Simulation summary

We ran r2SCAN on HSE06 geometries on a pair made of a vacancy on the aluminum sublattice and scandium incorporated on the aluminum sublattice (V_{Al}–Sc_{Al}) in w-aluminum nitride (charge 0, spin 3/2, about Cs symmetry, nucleus: N with 3 Al at 1.88 to 1.91 Å, 3.5 Å from the atom with the most spin) (remark: in a test radical the isotropic part was over 25% off the all-electron value) and found that its isotropic ¹⁴N hfcc is 16.3 MHz and its ¹⁴N dipolar HFCC A_dip (A∥ = A_iso + 2A_dip) is 10.8 MHz.